Crystal & Space group & Functional & Density of states within about 0.2 eV of the Fermi level [states/eV per atom] \\
\hline
TaVCo2 & P21/m & DFT-LDA & 0.737 \\